First-principles data

r2SCAN+rVV10 gives Ge on Cd's site in zinc-blende CdTe (F-43m) a Ge–Te nearest-neighbour bond length for charge +2 of 2.65 Å and an off-centre displacement of the Ge atom at charge +2 of 0.00 Å.
LDA on r2SCAN+rVV10 geometries predicts that (0001)-oriented wurtzite Al0.67Sc0.33N between shorted (111)-oriented platinum electrodes (8 cation planes thick, ordered alloy with zigzag chains of the rarer cation, fcc Pt strained to fit the film, abrupt single-domain model, polarized from bottom to top, with one N vacancy in the layer of cation plane 7 from the bottom, one per 55 Å², neutral cell) (remark: not checked against measurements) has an energy of vacancy formation (uncorrected, N2 reservoir at 0 K) of 3.80 eV.